Calculated properties

| Compound | Symmetry | Case | measured | Functional | Remark | Result |
|---|---|---|---|---|---|---|
| Ba2TiSnO6 | Amm2 | +2.4% uniaxial strain along [100], other dimensions held | - | rigid-ion Morse (force field) | doubtful | total energy per atom referenced to zero strain 5.640 meV per atom; uniaxial stress (+ tensile, − compressive) 5.377 GPa |
| WMoSe₃Te | - | ultrathin sheet, -1.5% uniaxial strain along a shortest lattice vector | - | rev-vdW-DF2 | doubtful | VBM depth below vacuum 5.48 eV |
| CoNiPI | P3m1 | - | - | DFT-PBE | - | computed band gap E_g 0.00 eV |
| YGa₂ | P6/mmm, #191 | -3% uniaxial strain along [0001] | - | MACE-MPA-0 (machine-learned potential) | - | lowest optical-branch frequency at the BZ center (negative for an imaginary mode) 45.83 cm⁻¹ |
| Pt₂Ni₂GeSi₃ | Pm, #6 | +1% uniaxial strain along [010] | - | DFT-PBE | - | DOS near E_F (about ±0.2 eV) 0.240 states/eV per atom |
| ScPbSbBr₂ | P6̄m2, #187 | - | - | DFT-HSE06 | - | computed minimum direct band gap 1.350 eV |
| Ag₃NbS₄ | P4̄3m, #215 | - | - | DFT (LDA) | - | electron effective mass m* 0.59 mₑ |
| wurtzite CdTe | - | - | CdTe (F-43m): Debye temperature 164 K (from elastic constants); CdTe (zincblende, F-43m): Poisson's ratio 0.41, longitudinal speed of sound 3.4 km/s (300 K), transverse speed of sound 1.7 km/s (300 K) | PBE+rVV10L | - | stiffness matrix element C33 65.50 GPa; stiffness matrix element C44 10.12 GPa; Poisson's ratio ν_H in the Hill approximation 0.356; longitudinal wave speed c_L in a polycrystal 3.101 km/s; transverse elastic wave velocity in the polycrystal 1.467 km/s; θ_D from elastic constants 149.6 K |